r2SCAN run on molybdenite (molybdenum disulfide) [P63/mmc, hexagonal], F–Ti complex (F_S–Ti_Mo), 2H polytype, at the measured lattice, charge -1, atom: S with 1 Ti at 2.39 Å and 2 Mo at 2.41 to 2.42 Å, 2.4 Å from the defect finished: QTAIM atomic charge of S in the ground state = -0.74 e, defect-induced change in the Bader charge on sulfur = -0.11 e
r2SCAN on r2SCAN+rVV10 geometries run on clean a-HfO2 slab, S atom (in C2H5S; bonded to C, and to Hf of the surface) of reacted EtSH (split into C2H5S (on Hf) and H (on O)), coverage 0.84 per nm² (remark: one small patch, and a learned potential made the glass; other products may be lower) finished: Q_Bader of S (ground state) = -0.59 e, net Bader charge of the core-ionized sulfur atom, core-hole charge included = -0.32 e, extra electrons in the adsorbate's Bader volumes with the core hole relative to the ground state (overestimate of charge transfer) = 0.31
r2SCAN run on Ta [P42/mnm], S migration by the interstitial mechanism, at the highest saddle for diffusion along [001], S next to 6 Ta, host Ta displaced off the lattice sites finished: Bader charge on S = -1.54 e, S Bader volume = 16.0 Å^3
r2SCAN run on zinc-blende ZnS [F-43m, cubic], Pb substitutional on Zn (Pb_Zn), charge +2, atom: S with 3 Zn at 2.42 Å and 1 Pb at 2.52 Å, 2.5 Å from the defect finished: QTAIM atomic charge of S in the ground state = -0.79 e, defect-induced change in the Bader charge on sulfur = 0.15 e
r2SCAN run on tungstenite (tungsten disulfide) [P63/mmc, hexagonal], Ta–H complex (Ta_W–H_i), 2H polytype, at the measured lattice, charge 0 finished: S Bader charge (mean of 4 atoms, 2.3 Å from defect centre) = -0.71 e, W Bader charge (mean of 2 atoms, 2.4 Å from defect centre) = 1.44 e, average Bader charge of 2 S atoms 3.2 Å from the defect center (lower-valued of 2 types at that distance) = -0.74 e, S Bader charge averaged over 2 atoms of the type with the higher signed value among 2 types 3.2 Å from the defect center = -0.65 e, W Bader charge (mean of 2 atoms, 3.3 Å from defect centre) = 1.34 e, W Bader charge (mean of 2 atoms, 4.0 Å from defect centre) = 1.32 e
r2SCAN run on Pt [Fm-3m], S migration by the interstitial mechanism, at the highest saddle for diffusion in three dimensions, S next to 5 Pt (remark: run without spin, though r2SCAN would give the crystal moments) finished: Bader charge on S = 0.04 e, S Bader volume = 10.4 Å^3
r2SCAN run on CuAu-I ordered InGaAs2 [P-4m2], S on As's site next to a vacancy of Ga, In and Ga in alternate (001) planes (the real alloy is mostly random), charge -2, atom: S with 1 Ga at 2.35 Å and 2 In at 2.56 Å, part of the defect finished: QTAIM atomic charge of S in the ground state = -0.84 e
r2SCAN on r2SCAN+rVV10 geometries run on pristine (-111) facet of m-ZrO2, S atom (bonded to 6 F) of intact adsorbed SF6, coverage 0.75 per nm² (remark: less sure, as electrons probably drifted into a level that the hole pulls down) finished: net Bader charge of the core-ionized sulfur atom, core-hole charge included = 2.97 e, extra electrons in the adsorbate's Bader volumes with the core hole relative to the ground state (overestimate of charge transfer) = 0.55